- Ir_2 supported on α-cristobalite SiO2(101) with Si-CH3 groups at a coverage of 4.9 nm⁻², lowest form found, unreacted with the surface: r2SCAN+rVV10 (remark: this method missed its lab check; rests on an intact structure that is metastable against reacting with the surface) Eb/n relative to isolated adatoms (positive = attractive) 2.00 eV, energy required to detach a single atom from the cluster onto the bare surface as an isolated adatom 3.99 eV, per-atom energy with the bulk metal as zero 4.95 eV, cohesive energy per atom of the adsorbed cluster, including its bonding to the surface, vs. free atoms (positive = bound) 2.63 eV
- Co_6 on Ru(0001)-(2×2)-O (0.25 ML, hcp sites), lowest form found, unreacted with the surface: RPBE (remark: the same calculation in r2SCAN+rVV10 missed its lab check; a much lower form may have been missed; a larger cell may hold a lower, longer shape; rests on an intact structure that is metastable against reacting with the surface) Eb/n relative to isolated adatoms (positive = attractive) 0.64 eV, energy required to detach a single atom from the cluster onto the bare surface as an isolated adatom 0.63 eV, per-atom energy with the bulk metal as zero 0.92 eV, cohesive energy per atom of the adsorbed cluster, including its bonding to the surface, vs. free atoms (positive = bound) 3.43 eV, ΔE of fission into supported clusters of size 4 and 2 0.85 eV, ΔE of fission into supported clusters of size 3 and 3 0.34 eV
- cluster of 3 tantalum atoms on a (0001)-oriented 4H-SiC substrate passivated with one H per uppermost Si atom, lowest form found, including any reaction with the surface: DFT (PBEsol) (remark: the same calculation in r2SCAN+rVV10 missed its lab check; it reacts with the surface, and a lower structure may well be missing) Eb/n relative to isolated adatoms (positive = attractive) 1.90 eV, per-atom energy with the bulk metal as zero 2.46 eV, cohesive energy per atom of the adsorbed cluster, including its bonding to the surface, vs. free atoms (positive = bound) 6.47 eV
- W4 adsorbed on the fluorinated α-Al2O3(0001) surface with 15.3 bridging F atoms per nm², lowest form found, unreacted with the surface: HSE06+D3(BJ)//r2SCAN+rVV10 (remark: the same calculation in r2SCAN+rVV10 missed its lab check) Eb/n relative to isolated adatoms (positive = attractive) 2.94 eV, cohesive energy per atom of the adsorbed cluster, including its bonding to the surface, vs. free atoms (positive = bound) 3.27 eV, ΔE of fission into supported clusters of size 2 and 2 5.06 eV
- cluster of 2 Mn atoms on a WSe2 monolayer, lowest form found, unreacted with the surface: DFT (PBEsol) (remark: the same calculation in r2SCAN+rVV10 missed its lab check) Eb/n relative to isolated adatoms (positive = attractive) 0.48 eV, energy required to detach a single atom from the cluster onto the bare surface as an isolated adatom 0.95 eV, cohesive energy per atom of the adsorbed cluster, including its bonding to the surface, vs. free atoms (positive = bound) 1.27 eV
- a 3-atom Bi cluster on W(110), lowest form found, unreacted with the surface: RPBE (remark: the same calculation in r2SCAN+rVV10 missed its lab check) Eb/n relative to isolated adatoms (positive = attractive) -0.10 eV, energy required to detach a single atom from the cluster onto the bare surface as an isolated adatom -0.17 eV, cohesive energy per atom of the adsorbed cluster, including its bonding to the surface, vs. free atoms (positive = bound) 3.67 eV
- Al4 supported on H-capped Si(111), with a single H atom per top-layer Si atom, lowest form found, unreacted with the surface: r2SCAN+rVV10 (remark: this method missed its lab check; rests on an intact structure that is metastable against reacting with the surface; the flat form may be barely stable, or a saddle; the flat form isn't level) Eb/n relative to isolated adatoms (positive = attractive) 1.09 eV, energy required to detach a single atom from the cluster onto the bare surface as an isolated adatom 2.13 eV, per-atom energy with the bulk metal as zero 1.82 eV, cohesive energy per atom of the adsorbed cluster, including its bonding to the surface, vs. free atoms (positive = bound) 1.92 eV, ΔE of fission into supported clusters of size 2 and 2 2.36 eV
- W5 cluster adsorbed on the bare theta-TaN(0001) surface with Ta termination, lowest form found, unreacted with the surface: r2SCAN+rVV10 (remark: this method missed its lab check; a larger cell may hold a lower, longer shape; the program warned about an electronic state; the slab's magnetism may be an artefact) Eb/n relative to isolated adatoms (positive = attractive) 0.64 eV, energy required to detach a single atom from the cluster onto the bare surface as an isolated adatom 0.45 eV, per-atom energy with the bulk metal as zero 1.23 eV, cohesive energy per atom of the adsorbed cluster, including its bonding to the surface, vs. free atoms (positive = bound) 7.13 eV, ΔE of fission into supported clusters of size 3 and 2 0.87 eV
- Sn_4 on clean TiN(100), lowest form found, unreacted with the surface: r2SCAN+rVV10 (remark: this method missed its lab check) Eb/n relative to isolated adatoms (positive = attractive) 0.20 eV, energy required to detach a single atom from the cluster onto the bare surface as an isolated adatom 0.24 eV, cohesive energy per atom of the adsorbed cluster, including its bonding to the surface, vs. free atoms (positive = bound) 3.21 eV, ΔE of fission into supported clusters of size 2 and 2 0.03 eV
- 4-atom Cu cluster on H-covered Ge(100)-(2×1), each dimer atom bearing one H, lowest form found, unreacted with the surface: DFT (PBEsol) (remark: the same calculation in r2SCAN+rVV10 missed its lab check; an atom lies within the surface; may include a change of the surface itself; includes the cost of raising sunken adatoms to the surface; rests on an intact structure that is metastable against reacting with the surface; the flat form isn't level) Eb/n relative to isolated adatoms (positive = attractive) 0.55 eV, energy required to detach a single atom from the cluster onto the bare surface as an isolated adatom 0.90 eV
- a 5-atom Fe cluster on bare monoclinic HfO2(-111), lowest form found, unreacted with the surface: rev-vdW-DF2 (remark: the same calculation in r2SCAN+rVV10 missed its lab check; rests on an intact structure that is metastable against reacting with the surface) Eb/n relative to isolated adatoms (positive = attractive) 1.54 eV, energy required to detach a single atom from the cluster onto the bare surface as an isolated adatom 2.15 eV
- Rh_4 supported on single-layer h-BN, lowest form found, unreacted with the surface: HSE06+D3(BJ)//r2SCAN+rVV10 (remark: the same calculation in r2SCAN+rVV10 missed its lab check) Eb/n relative to isolated adatoms (positive = attractive) 1.41 eV, cohesive energy per atom of the adsorbed cluster, including its bonding to the surface, vs. free atoms (positive = bound) 2.30 eV, ΔE of fission into supported clusters of size 2 and 2 3.19 eV